Crystal  Symmetry  Case  Functional  Workfunction [eV]
Heusler ErPd2Sn(110) surface  -  4.7-Å-thick slab  DFT-PBEsol  3.08
ordered W0.6Mo0.4(0001) surface  R-3m  13.6-Å-thick slab  DFT-PBEsol  4.28
V2In(100) surface  I4/mmm  4.7-Å-thick slab  HSE12s  3.50
EuHfS3  Pnma  (100) surface, 14.1 Å film  DFT-PBEsol  4.27
BaIrAs2  -  (001)-oriented film, ca. 11 Å thick, in the ordered crystal's own setting  SG4  3.25
SrPdAuSi2(100) surface  I-4m2  8.7-Å-thick slab  DFT-PBEsol  3.99
Y4Ir2Pd(10-11) surface  R-3m  12.3-Å-thick slab  DFT-PBEsol  2.90
WRu2Zn  Fm-3m  (110) surface, 8.6 Å film  vdW-DF3-opt1  5.01
CaRuGa2(001) surface  Pnma  8.8-Å-thick slab  HISS  3.13
Co6BSn2(111) surface  Fm-3m  12.9-Å-thick slab  DFT-PBEsol  4.86
Nb2In5  -  (100)-oriented film, film thickness ~10 Å  hybrid DFT (HSE06)  4.04
YRh2B2C(100) surface  I4/mmm  9.4-Å-thick slab  SCAN+rVV10  4.35